Computed values

formula	symmetry	theory	result
RhIrPt intermetallic	P4/nmm, #129	r2SCAN	main component V<sub>zz</sub> of the EFG tensor at Rh 0.11 ×10²¹ V/m²; main component V<sub>zz</sub> of the EFG tensor at Ir -1.34 ×10²¹ V/m²; Ir quadrupolar asymmetry parameter η<sub>Q</sub> 0.00; magnitude of the Ir quadrupole coupling constant 26.5 MHz; highest Ir NQR frequency 13.2 MHz
LaAu<sub>2</sub>Sb (lanthanum gold antimonide)	Pmmn, #59	r2SCAN	main component V<sub>zz</sub> of the EFG tensor at Au 17.7 ×10²¹ V/m²; Au quadrupolar asymmetry parameter η<sub>Q</sub> 0.53